Calculated properties

In-Ga-Zn oxide (amorphous, 1:1:2 metal atomic ratio), Zn atom (bonded to 4 O; 3.16 Å from the defect) at an O vacancy (charge +2; the missing O was bonded to 1 Ga and 2 Zn; nearest metals Zn at 1.9 Å, Zn at 2.1 Å, Ga at 2.6 Å, Ga at 3.1 Å and Zn at 3.2 Å) / DFT-r2SCAN (remark: such values missed their lab check; a learned potential made the glass) / C_Q(⁶⁷Zn) -26.2 MHz / quadrupole asymmetry parameter η 0.29